First-principles data

* hydroxyl-covered wurtzite-type ZnO(0001) bearing 5.6 bridge-bonded OH groups per square nanometer, surface Zn atom (bonded to 4 O; 1.3 Å below the adsorbate-free surface's top heavy atom) beside the adsorbed product of the step O-H* + GaCl3 → O-GaCl2* + HCl, surface coverage 0.92 nm⁻²: r2SCAN ΔSCF on r2SCAN+rVV10 geometries (remark: its lab check passed, but had no case like this; the slab has an unscreened polarization field; the slab's own field lowers the top's lines by roughly 0.2 eV against the substrate's; the product may have lower forms) EB(Zn 2p3/2) − EB(substrate Zn 2p3/2) 0.69 eV, initial-state contribution to the Zn 2p3/2 core-level shift relative to the substrate peak 0.48 eV